Computed values

As measured, LiBF4 (P3121) has a density of 1.967 g/cm³. With r²SCAN, we obtain for LiBF4 (I-42m) a density of 2.52 g/cm³, an energy above competing phases of 26 meV/atom and a cohesive energy of 5.03 eV/atom. Calculations on kieserite (MgSO4·H2O) with DD-r2SCANH yield a calculated band gap of 10.53 eV. With r2SCAN+rVV10, we obtain for MnFeRuSi (F-43m) a volume of 11.9 Å³ per atom. With r²SCAN, we obtain for Ba3BiAs (Pnma) a volume of 45.5 Å³ per atom. Calculations on LaScNi4 (F-43m) with r²SCAN yield a density of 7.80 g/cm³, an energy above competing phases of 62 meV/atom, a cohesive energy of 4.75 eV/atom and a states at Fermi level of 0.38 per eV per atom. Calculations on NiIrF7 (Imma) with r2SCAN+U yield a volume of 14.5 Å³ per atom. With r2SCAN+U, we obtain for Lu2Cr3O12 (R32) a magnetic moment of 0.00 μB per atom. Calculations on KFe2N2 (I4/mmm) with r²SCAN yield a formation energy of -0.08 eV per atom.